[DFT-PBEsol] orthorhombic AlZr₅ in No. 65: elastic Debye temperature θD = 285.5 K